Simulation summary

Crystal	Space group	Case	Method	Remark	Result	observed
HfTiCl8	P2	S_Cl (site 4 of 4), 1 in 24	SevenNet-l3i5+D3(BJ) (machine-learned potential)	-	substitution energy E_sub 1.76 eV	-
WSSe	R3m	two-dimensional crystal, 3 layers	HSE06@PBE	doubtful	ionisation energy 3.95 eV	-
CuSnO2	P4mm	two-dimensional crystal, 2 layers	PBE+D3(BJ)	doubtful	density of states N(E) averaged over approximately E_F ± 0.2 eV 0.307 states/eV per atom	-
Cd4MgHg3S4Se4	P3m1	-	PBEsol	-	calculated energy band gap 0.28 eV	-
MnMoO4	P2/c	-	LDA	not the ground state	unit-cell parameter a 4.454 Å; b lattice parameter 5.410 Å; lattice parameter c 4.741 Å; density ρ 6.249 g/cm3; ⟨d_NN⟩ 1.867 Å; conventional unit-cell parameter β 91.07 deg	MnMoO4 (α, C2/m): density 4.05 g/cm³ (297 K, pycnometry)
AlB2-type TaB2(11-20)	-	7.7 Å film	rSCAN	-	calculated energy band gap 0.00 eV	bulk TaB2 (P6/mmm): band gap 0 eV (metallic, no gap)
Sc3InAl2Sb6	P4mm	Al_In^0, 48-atom cell	r2SCAN	-	density of states N(E) averaged over approximately E_F ± 0.4 eV 0.382 states/eV per atom	-
TiCrTa2O8	Imm2	-	BLYP	-	magnetization M 0.32 Bohr magnetons per atom	-
AgCuIn2S4	I-4	(100) surface, 11.2 Å film	HSE06	-	conduction band minimum below the vacuum level 3.86 eV	-
LiAgBiNbO6	R3	-	PBE	-	calculated energy band gap 0.31 eV	-
TlSe-type TlInS2(100)	-	15.5 Å film	PBEsol	-	ionisation energy 5.69 eV	-
Ga2Al2GeO8	Cm	neutral Ga vacancy (4-fold site), 26-atom cell, from the pure elements	MACE-MPA-0 (machine-learned potential)	-	E_form 9.17 eV	-
TiS2	-	I substituting for S in a sheet, 1 in 24	PBE	-	substitution energy E_sub 0.12 eV	-
GaAs	P-3m1	As_Ga^0, 36-atom cell	PBE	-	average nearest-neighbor outward relaxation at the defect site -0.004 Å; maximum displacement of a host atom from its unrelaxed position 0.041 Å	-
Co3Ni2Si10	C2/m	-	PBEsol	-	calculated energy band gap 0.00 eV	-
Mg4ZnO5	-	(100) film, about 9 Å thick ({211} on the underlying cubic axes)	LAK	-	ionisation energy 4.50 eV	-